First-principles data

| Formula | Space group | Case | Functional | Result |
|---|---|---|---|---|
| CaF₅Rh | C2/c | conduction electrons | HSE06 + spin-orbit coupling | Seebeck coefficient at 300 K (doping 1e+18 per cm³) -697 μV/K; Seebeck coefficient at 300 K (doping 1e+19 per cm³) -499 μV/K; Seebeck coefficient at 300 K (doping 1e+20 per cm³) -303 μV/K; Seebeck coefficient at 300 K (doping 1e+21 per cm³) -117 μV/K |
| Ba₂MoN₄Zn | Pmmn | - | DFT (r2SCAN) | mean longitudinal polar phonon 49 meV |